[r2SCAN+U] CaCrP2O7(100) (P-1, No. 2), terminated by O over O, O and Ca, from the bulk band edges: EA = 2.83 eV
[DFT-HSE06] ordered Ba0.5Sr0.5HfO3(110) (I-42m, No. 121), terminated by O over Hf2O2, from the bulk band edges: EA = 0.97 eV
[DFT-r2SCAN] Ag2PdF4(301) (I4/mmm, No. 139), terminated by AgF2 over Pd, from the bulk band edges: EA = 4.34 eV
[DFT-r2SCAN] CaZrGeO5 (P-1), (110) surface, ending in 2 O over O, from the bulk band edges: EA = 2.81 eV